Calculations on the Cr_Ni defect (site 2 of 2) in α-NiMoO₄ in C2/m (1/4 substitution) with vdW-DF-cx+U yield a calculated maximum gap around the Fermi energy of 2.273 eV and a calculated E_gap (HOMO-LUMO) of 0.000 eV. As measured, undoped NiMoO4 (C2/m) has a band gap of 2.0 eV.